Simulation summary

crystal & symmetry & case & method & remark & result \\
\hline
VMg$_{5}$O$_{6}$ & #12 & neutral point defect Vac$_{Mg}$ (site 3 of 3), 36-atom cell & r²SCAN & - & mean radial displacement of the defect's first coordination shell (positive outward) 0.131 Å; maximum host-atom displacement 0.164 Å \\
Zn$_{5}$Mg$_{2}$Te$_{7}$ & #44 & neutral point defect V$_{Zn}$ (site 2 of 3), 28-atom cell, from the pure elements & r²SCAN & - & defect formation energy 2.83 eV \\
rutile GeO2 & P42/mnm & Au substituting for Ge, 1 in 8 & HSE06 & doubtful: it includes the strain energy of another functional's geometry & ΔE$_{sub}$ 7.68 eV \\
Co$_{5}$Fe$_{2}$Ge & #55 & (100) face, 4.9 Å film & PBEsol & - & WF 4.39 eV \\
FeRaLiF$_{6}$ & #149 & (11$\bar{2}$0) face, 8.0 Å film & PBEsol & - & max. atomic spin moment m$_{s}$ 4.016 μB \\
AuAsTe & #8 & (010) face, 8.0 Å film & mBEEF & doubtful: it includes the strain energy of another functional's geometry & γ$_{surf}$ 0.65 J m⁻² \\
barium disilicide & #191 & neutral point defect Zn$_{i}$, 36-atom cell & r²SCAN & - & electronic density of states near the Fermi level (within about 0.4 eV) 0.476 states/eV per atom \\
Ge$_{7}$S$_{2}$Se$_{2}$Te$_{3}$ & #8 & neutral point defect V$_{Se}$ (site 2 of 2), 56-atom cell, from the pure elements & PET-OMAD-S (machine-learned potential) & - & defect formation energy 2.20 eV \\
hexagonal SnTi$_{3}$ & - & (10$\bar{1}$0) face, 15.2 Å film & HSEsol & - & WF 4.42 eV \\
Al$_{3}$InAsSb$_{3}$ & #6 & - & HSE06 & - & theoretical widest DOS gap near the Fermi level E$_{F}$ 0.867 eV; theoretical E$_{LUMO}$ − E$_{HOMO}$ 0.867 eV \\
Al$_{6}$Ag$_{6}$La & #12 & neutral point defect B$_{i}$, 26-atom cell & rev-vdW-DF2 & - & electronic density of states near the Fermi level (within about 0.4 eV) 0.290 states/eV per atom \\
Ag4Si2Te5Se & Cm & - & PBEsol & - & atomic volume 28.5 Å³ per atom \\
IrCa$_{4}$ & #141 & (001) face, 4.0 Å film & vdW-DF & - & electronic density of states near the Fermi level (within about 0.4 eV) 0.572 states/eV per atom \\
Sc3Si5 & P31m & neutral Si interstitial, 24-atom cell, Sc-rich & r²SCAN & - & defect formation energy 3.09 eV \\
VTi$_{2}$Si$_{2}$Ge & #65 & neutral vanadium antisite on the Ge site, 36-atom cell, from the pure elements & HSE06 & doubtful: it includes the strain energy of another functional's geometry & defect formation energy 0.65 eV \\
L12 Pd$_{3}$V & - & point defect Bi$_{Pd}$, 1 in 24 & HISS & - & electronic density of states near the Fermi level (within about 0.4 eV) 0.192 states/eV per atom; degree of spin polarisation around E$_{F}$ 18.76 %; total magnetization of the cell 16.25 μB; max. atomic spin moment m$_{s}$ 2.013 μB \\